First-principles data

According to r2SCAN+rVV10//rev-vdW-DF2, the carbon-depositing step CH2C* → CH2* + C* on mixed aluminum/cobalt-terminated CoAl(110) (remark: not checked against measurements; the slab's lower magnetic state isn't used) has a reaction energy with each species adsorbed separately of 0.40 eV.
According to HSE, an interstitial rhodium atom (Rh_i) in wurtzite gallium nitride (No. 186) (charge +1, spin 1, about C3v symmetry, nucleus: N with 4 Ga at 1.92 to 2.13 Å and 1 Rh at 2.22 Å, 2.22 Å from the atom with the most spin, mean of 3 alike) has an isotropic part of the nitrogen-14 hyperfine tensor of 12.7 MHz, a ¹⁴N dipolar HFCC A_dip (A∥ = A_iso + 2A_dip) of 1.75 MHz, a CQ(¹⁴N) of 1.03 MHz, an asymmetry parameter η of 0.01, an atomic spin population (Voronoi partitioning) of 0.059 electrons and a PAW-sphere s spin population of the atom of 0.008 electrons.
According to ωB97M-V/C-PCM//B3LYP-D4, the aqueous cleavage of the Si-Si bond of Si(OH)-Si at a corner of a ten-atom cage cut from silicon and capped with H, as on a (111) face (a cluster model of silicon) by water (helped by H3PO4) (associative alternative to the lowest reaction path identified, at 1 M etchant with 3 more explicit waters) (remark: this method missed its lab check; the vibrations don't confirm a saddle) has a free energy of activation ΔG_act (25 °C, max. rise from reactants or any prior minimum) of 116.8 kJ/mol.
At the HSE06 + one-dimensional multiphonon theory level, substitutional silicon on the aluminum site complexed with an aluminum-site vacancy (SiAl–VAl) in wurtzite aluminum nitride (No. 186) (total magnetization (μB): 2 for q = +2, 3 for q = +1, metastable minimum for q = +2) (remark: may be a broken-symmetry spin state; the spin is unsure; the pair isn't bound at some charges; the carrier changes its orbital on the way; such values missed their lab check badly, and real capture can be far faster) shows a hole capture cross section by direct multiphonon emission at 300 K for the defect in charge state +1 of 2e-19 cm², a hole capture cross section by direct multiphonon emission at 150 K for the defect in charge state +1 of 1.6e-20 cm², a hole capture cross section by direct multiphonon emission at 450 K for the defect in charge state +1 of 7.8e-19 cm², a hole capture coefficient Cp at 300 K by direct multiphonon capture, initial charge state +1 of 1.9e-12 cm³/s and a local Arrhenius activation energy of the cross-section for capturing a hole at charge +1, near 300 K of 0.09 eV.